Q: What does RPBE on r²SCAN geometries give for glide on (111) with slip vector 1/6[11-2] in iridium in Fm-3m (remark: not checked against measurements)?
A: The unstable SFE with out-of-plane relaxation only is 642 mJ/m² and the GSFE at full slip (normal relaxation only) is 358 mJ/m².

Task: estimate the PBEsol on r²SCAN geometries result for glide on (10-10) with slip vector 1/3[-12-10] in titanium in P6_3/mmc (ε_xx = ε_yy = −2%, with x and y in the plane) (remark: not checked against measurements; the true top may lie between two points).
Answer: unstable SFE with out-of-plane relaxation only 157 mJ/m²

Q: What does LDA on r²SCAN geometries give for glide on (0001) with slip vector 1/3[1-100] in boron nitride in P6_3mc (cut through the narrowly spaced double layer, i.e. the glide set) (remark: not checked against measurements)?
A: The unstable SFE with out-of-plane relaxation only is 3664 mJ/m² and the GSFE at full slip (normal relaxation only) is -227 mJ/m².

Q: What does LDA on r²SCAN geometries give for slip by 1/2[1-10] on (110) in TaC in Fm-3m (under 3% compressive strain along the plane's normal, counting the work against that constant stress) (remark: not checked against measurements)?
A: The unstable SFE with out-of-plane relaxation only is 2757 mJ/m².

Q: What does PBEsol on r²SCAN geometries give for slip by 1/2[1-10] on (110) in ZnSe in F-43m (remark: not checked against measurements)?
A: The unstable SFE with out-of-plane relaxation only is 954 mJ/m².

Q: What does PBEsol on r²SCAN geometries give for glide on (0001) with slip vector 1/3[2-1-10] in silicon carbide in P6_3mc (4H, shuffle-set plane, p-type with a carrier concentration of 10×10²⁰ cm⁻³) (remark: not checked against measurements)?
A: The unstable SFE with out-of-plane relaxation only is 3806 mJ/m².

Task: estimate the r²SCAN result for glide on (10-10) with slip vector 1/3[-12-10] in cadmium sulphide in P6_3mc (slip plane in the smaller of the interplanar spacings, 1.20 Å) (remark: not checked against measurements).
Answer: unstable SFE with both in-plane and out-of-plane relaxation 919 mJ/m² and position of the unstable stacking fault as a fraction of the slip vector (normal and lateral relaxation) 0.5

Q: What does LDA on r²SCAN geometries give for slip by 1/3[-12-10] on (10-11) in Os in P63/mmc (remark: not checked against measurements)?
A: The unstable SFE with out-of-plane relaxation only is 2290 mJ/m².

Task: estimate the HSE06 on r²SCAN geometries result for glide on (111) with slip vector 1/2[1-10] in silicon in Fd-3m (shuffle plane, 3% tension along the slip-plane normal, work done against that constant stress included) (remark: not checked against measurements).
Answer: unstable SFE with out-of-plane relaxation only 1953 mJ/m²

Task: estimate the PBEsol on r²SCAN geometries result for glide on (10-10) with slip vector 1/3[-12-10] in zinc sulphide in P6_3mc (slip plane in the smaller of the interplanar spacings, 1.10 Å) (remark: not checked against measurements).
Answer: unstable SFE with both in-plane and out-of-plane relaxation 1114 mJ/m²

Task: estimate the r²SCAN result for glide on (0001) with slip vector 1/3[2-1-10] in rhenium in P6_3/mmc (remark: not checked against measurements).
Answer: unstable SFE with both in-plane and out-of-plane relaxation 657 mJ/m² and position of the unstable stacking fault as a fraction of the slip vector (normal and lateral relaxation) 0.3

Task: estimate the HSE06 on r²SCAN geometries result for glide on (001) with slip vector 1/2[110] in beryllium telluride in F-43m (d = 1.42 Å between the atomic planes on either side of the cut) (remark: not checked against measurements).
Answer: unstable SFE with out-of-plane relaxation only 2367 mJ/m²

Q: What does HSE06 on r²SCAN geometries give for glide on (0001) with slip vector 1/3[2-1-10] in indium phosphide in P6_3mc (cut between bilayers, i.e. shuffle set) (remark: not checked against measurements)?
A: The unstable SFE with out-of-plane relaxation only is 1068 mJ/m².

Q: What does PBEsol on r²SCAN geometries give for slip by 1/3[-12-10] on (10-10) in GaN in P63mc (between atomic planes 1.82 Å apart, under 2% tensile biaxial strain in the plane) (remark: not checked against measurements)?
A: The unstable SFE with out-of-plane relaxation only is 2494 mJ/m².

Task: estimate the r²SCAN result for glide on (01-10) with slip vector 1/3[2-1-10] in titanium disilicide in P6_222 (d = 0.66 Å between the atomic planes on either side of the cut) (remark: not checked against measurements).
Answer: unstable SFE with both in-plane and out-of-plane relaxation 1893 mJ/m² and position of the unstable stacking fault as a fraction of the slip vector (normal and lateral relaxation) 0.65

Q: What does PBEsol on r²SCAN geometries give for glide on (111) with slip vector 1/2[1-10] in aluminum arsenide in F-43m (shuffle set, 3% compressive strain normal to the slip plane, including work against the constant normal stress) (remark: not checked against measurements)?
A: The unstable SFE with out-of-plane relaxation only is 1005 mJ/m².

Task: estimate the PBEsol on r²SCAN geometries result for shear displacement by [0001] across the (11-20) plane in hafnium diboride in P6/mmm (d = 1.57 Å between the atomic planes on either side of the cut) (remark: not checked against measurements).
Answer: unstable SFE with out-of-plane relaxation only 3761 mJ/m²

Q: What does PBEsol on r²SCAN geometries give for slip by 1/2[1-10] on (111) in AlP in F-43m (in the glide set) (remark: not checked against measurements)?
A: The unstable SFE with both in-plane and out-of-plane relaxation is 1423 mJ/m².

Task: estimate the PBEsol on r²SCAN geometries result for shear displacement by [0001] across the (10-10) plane in zinc oxide in P6_3mc (d = 1.87 Å between the atomic planes on either side of the cut) (remark: not checked against measurements; a relaxation didn't converge; the crystal came apart on this path, so it's no barrier to slip).
Answer: unstable SFE with out-of-plane relaxation only 2399 mJ/m²

Q: What does RPBE on r²SCAN geometries give for glide on (110) with slip vector 1/2[1-10] in zirconium carbide in Fm-3m (remark: not checked against measurements)?
A: The unstable SFE with out-of-plane relaxation only is 1962 mJ/m².

Task: estimate the PBEsol on r²SCAN geometries result for glide on (0001) with slip vector 1/3[11-20] in vanadium aluminum carbide in P6_3/mmc (d = 2.16 Å between the atomic planes on either side of the cut) (remark: not checked against measurements).
Answer: unstable SFE with both in-plane and out-of-plane relaxation 1011 mJ/m²

Q: What does PBEsol on r²SCAN geometries give for shear displacement by [100] across the (010) plane in platinum monogermanide in Pnma (interplanar spacing at the slip plane 1.86 Å, lattice parameters b < a < c) (remark: not checked against measurements)?
A: The unstable SFE with out-of-plane relaxation only is 1639 mJ/m².

Task: estimate the HSE06 on r²SCAN geometries result for glide on (111) with slip vector 1/6[11-2] in cadmium selenide in F-43m (glide set, on the plane adjacent to a pre-existing intrinsic stacking fault, as in twinning) (remark: not checked against measurements).
Answer: unstable stacking-fault energy with the perfect crystal as zero, atoms relaxed only normal to the slip plane 559 mJ/m² and γ at the end point of the slip curve, zero at the perfect crystal, atoms relaxed only perpendicular to the slip plane 1.6 mJ/m²

Task: estimate the RPBE on r²SCAN geometries result for shear displacement by [010] across the (001) plane in palladium monogermanide in Pnma (interplanar spacing at the slip plane 0.98 Å, lattice parameters b < a < c) (remark: not checked against measurements).
Answer: unstable SFE with both in-plane and out-of-plane relaxation 772 mJ/m²